Sr3P2O2S6 in P-3
functional: r2SCAN, without spin-orbit coupling, over all directions
average electron effective mass: 1.69 m_e

Th4Co3Sb8 in P-42m, gap: HSE06, wavelength: 193, period: 100, width: 30, height: 150
functional: r2SCAN+rVV10, with independent particles
film n at 193 nm: 1.60
k_film(193 nm): 2.20